First-principles data

transition-state theory on optB88-vdW//r2SCAN+rVV10 run on methylated amorphous SiO₂ as a model for SiOCH, with 2.8 Si–CH₃ nm⁻² and 1.4 OH nm⁻², reaction EtSH → SEt* + H* (by S-H scission, opening one of the surface's Si-O bonds; EtSH = ethanethiol), supercell area 1.45 nm², p_gas = 10 Pa (remark: r2SCAN+rVV10 missed its lab check on sticking probabilities; one patch of a glass that a learned potential made; the product can fall back, so it assumes a further step that takes 1 s; the slab may have a lower form) finished: log10(r_net / s⁻¹) per site at 150 °C, competing reactions neglected = -11.4, log10(r_net / s⁻¹) per site at 250 °C, competing reactions neglected = -11.8, log10(r_net / s⁻¹) per site at 350 °C, competing reactions neglected = -12.0, log10(r_net / s⁻¹) per site at 450 °C, competing reactions neglected = -12.2